We ran HISS on a Si vacancy near the interface of SiO2 on the polar faces of 4H-SiC (model 3) (0.6 Å into the 4H-SiC from interface 1, the Si face, (0001), of 4H-SiC against SiO2, at a site bonded to 3 C + 1 O) (remark: one site in one model; one charge is only metastable; includes a wider rearrangement of the stack; the same calculation in HSE06 missed its lab check) and found that its thermodynamic transition level ε(-3/-4) relative to the 4H-SiC valence band maximum is 4.11 eV.